Within r2SCAN+U, Ba2 Co1 La2 O12 Te2(01-15) (space group R-3) (terminated by LaO2 over Ba, from the bulk band edges) is found to have a CBM depth below vacuum of 1.78 eV.